DFT results

Within r²SCAN+U with the gap of HSE06, with independent particles, V2Si2O7 (P-1, triclinic) is found to have a film k at 193 nm of 0.25 and a film n at 193 nm of 2.21.
RbMoSbO6 (Ima2, orthorhombic) was studied in DFT-r2SCAN, where its r2SCAN phonon thermal conductivity in the a direction at room temperature from Boltzmann transport theory equals 2.37 W/m-K, its κ_lat,b (300 K, BTE, r2SCAN) equals 1.98 W/m-K, its c-axis κ_lat at room temperature from first-principles Boltzmann transport (r²SCAN) equals 1.63 W/m-K, its phonon mean free path at which the normalized cumulative κ_L reaches 0.5 (BTE with r2SCAN, T = 300 K) equals 3.4 nm, its direction-averaged phonon thermal conductivity of the isotopically pure crystal at room temperature from the Boltzmann transport equation with r2SCAN equals 2.00 W/m-K and its four-phonon scattering fraction for heat-carrying modes at room temperature from the Boltzmann transport equation with r2SCAN equals 13.0 %.